crystal	symmetry	case	method	remark	result
rhombohedral CaGa2As2O7	R32	substitutional N impurity at the O site (2-fold site), 1 in 21	WC	-	net magnetic moment of the simulation cell (spin only) 1 Bohr magnetons; maximum spin magnetic moment on a single atom 0.307 Bohr magnetons
monoclinic SrPb2O2Cl2	C2/m	neutral Sr vacancy, 28-atom cell	r2SCAN meta-GGA	-	net magnetic moment of the simulation cell (spin only) 2 Bohr magnetons; maximum spin magnetic moment on a single atom 0.275 Bohr magnetons
HfTiS4	C2/m	-	DFT-LDA	doubtful: the gap is so narrow that the bands may be inverted	electron effective mass m* 0.44 m₀
orthorhombic Y5Ru2Ga	Fmmm	substitutional Cd impurity at the Ga site, 1 in 4	DFT-LDA	doubtful: it includes the strain energy of another functional's geometry	energy of substitution 0.4 eV